Computed values

Within r2SCAN+rVV10, C14H19N2O2 (Cc) is found to have a magnetisation of 0.036 T.